{"compound": "As2Se3", "space_group": "C2/m", "system": "atomically thin sheet, 1 layer", "method": "PW91", "valence band maximum below the vacuum level [eV]": 5.16}